Q: What does rev-vdW-DF2//r2SCAN+rVV10 give for the etch step (*O)SiF3 + HCl(g) + NH3(g) → *OH + NH3(g) + SiClF3(g) (HCl breaking the last Si-O back bond, with NH3 as the proton's relay; once the site has reacted with 2 HF) on hydroxylated α-cristobalite SiO$_2$(101) (4.9 OH/nm², single silanols) (in-plane cell area of 1.63 nm²) (remark: not checked against measurements; a proton is already shared or passed in the adsorbed state)?
A: The E$_{coads}$ (both molecules before reaction, negative when bound) is -1.92 eV.